First-principles data

| Crystal | Symmetry | Case | Functional | Calculated energy gap [eV] |
|---|---|---|---|---|
| Rb2AuCuSe2 | C2/m | -1% uniaxial strain along [001] | HISS | 2.58 |